Calculated properties

* amorphous Ga-Zn oxide (Ga:Zn = 5:1), Ga atom (neighbours O at 1.83, 1.84, 1.84 and 1.87 Å; nearest metal Ga at 2.86 Å; 2.46 Å from the defect) at an O vacancy (charge +2; the missing O was bonded to 3 Ga; nearest metals Ga at 2.2 Å, Ga at 2.4 Å, Ga at 2.5 Å, Ga at 2.5 Å and Ga at 2.8 Å): HSE06 ΔSCF on r²SCAN geometries (remark: not checked against measurements; a learned potential made the glass; includes a lasting rearrangement of the glass; without the cell's charged background, about 0.2 eV higher per unit of positive charge) ΔBE(Ga 2p) relative to the Ga mean in the defect-free film 0.65 eV